r2SCAN meta-GGA gives the point defect Cd_Ge in diamond-cubic Ge (charge -2) a d_Cd–Ge (4 nearest Ge) of 2.52 Å and a radial force constant kr between Cd and each of its 4 nearest Ge neighbours of 6.7 eV/Å².